Simulation summary

Within r2SCAN, β1-AlCu3(110) surface is found to have a H2O adsorption energy (r2SCAN) of -0.48 eV.

The (001) surface of CaRuSi (P4/nmm) was studied in r2SCAN, where its H2O adsorption energy (r2SCAN) equals -0.76 eV, its NH3 adsorption energy (r2SCAN) equals -0.73 eV and its r2SCAN adsorption energy difference (H2O minus NH3) equals -0.027 eV.

Within r2SCAN, Co4GaMn3(100) surface (#139) (slab: large) is found to have a H2O adsorption energy (r2SCAN) of -0.43 eV, a NH3 adsorption energy (r2SCAN) of -0.80 eV and a r2SCAN adsorption energy difference (H2O minus NH3) of 0.371 eV.

MoNTa(001) surface (#129) was studied in r2SCAN, where its H2O adsorption energy (r2SCAN) equals -0.71 eV, its NH3 adsorption energy (r2SCAN) equals -0.93 eV and its r2SCAN adsorption energy difference (H2O minus NH3) equals 0.221 eV.

The (100) face of magnesium silver antimonide (MgAgSb) (#216) was studied in r2SCAN, where its H2O adsorption energy (r2SCAN) equals -0.81 eV, its NH3 adsorption energy (r2SCAN) equals -0.97 eV and its r2SCAN adsorption energy difference (H2O minus NH3) equals 0.158 eV.

CdHf2Rh3(001) surface (#123) was studied in r2SCAN, where its H2O adsorption energy (r2SCAN) equals -0.46 eV, its NH3 adsorption energy (r2SCAN) equals -0.52 eV and its r2SCAN adsorption energy difference (H2O minus NH3) equals 0.058 eV.

The (101) surface of Sr4IrZn3 (Pm) (slab: large) was studied in r2SCAN, where its H2O adsorption energy (r2SCAN) equals -0.91 eV, its NH3 adsorption energy (r2SCAN) equals -0.67 eV and its r2SCAN adsorption energy difference (H2O minus NH3) equals -0.239 eV.

AgAlLi2(110) surface (#216) (slab: large) was studied in r2SCAN, where its H2O adsorption energy (r2SCAN) equals -0.84 eV, its NH3 adsorption energy (r2SCAN) equals -0.75 eV and its r2SCAN adsorption energy difference (H2O minus NH3) equals -0.088 eV.

δ-tungsten mononitride(0001) surface was studied in r2SCAN, where its H2O adsorption energy (r2SCAN) equals -0.64 eV, its NH3 adsorption energy (r2SCAN) equals -1.22 eV and its r2SCAN adsorption energy difference (H2O minus NH3) equals 0.58 eV.

Within r2SCAN, Cu17Y2(0001) surface (#166) (slab: large) is found to have a H2O adsorption energy (r2SCAN) of -0.98 eV, a NH3 adsorption energy (r2SCAN) of -1.16 eV and a r2SCAN adsorption energy difference (H2O minus NH3) of 0.178 eV.

AlCOSc(01-12) surface (#166) was studied in r2SCAN, where its H2O adsorption energy (r2SCAN) equals -0.82 eV.

Ge2NiRh(110) surface (#26) was studied in r2SCAN, where its H2O adsorption energy (r2SCAN) equals -0.39 eV, its NH3 adsorption energy (r2SCAN) equals -0.70 eV and its r2SCAN adsorption energy difference (H2O minus NH3) equals 0.306 eV.

TaRu2 (Pnma) was studied in r2SCAN, where its H2O adsorption energy (r2SCAN) equals -0.96 eV, its NH3 adsorption energy (r2SCAN) equals -1.33 eV and its r2SCAN adsorption energy difference (H2O minus NH3) equals 0.373 eV.

The (100) surface of Cu2IrO5 (C2/c) was studied in r2SCAN, where its H2O adsorption energy (r2SCAN) equals -0.88 eV, its NH3 adsorption energy (r2SCAN) equals -1.30 eV and its r2SCAN adsorption energy difference (H2O minus NH3) equals 0.42 eV.

The (0001) surface of VCo2Ni (R-3m) was studied in r2SCAN, where its H2O adsorption energy (r2SCAN) equals -0.78 eV, its NH3 adsorption energy (r2SCAN) equals -1.13 eV and its r2SCAN adsorption energy difference (H2O minus NH3) equals 0.347 eV.

IrO9V3(110) surface (#15) was studied in r2SCAN, where its H2O adsorption energy (r2SCAN) equals -1.86 eV, its NH3 adsorption energy (r2SCAN) equals -2.61 eV and its r2SCAN adsorption energy difference (H2O minus NH3) equals 0.75 eV.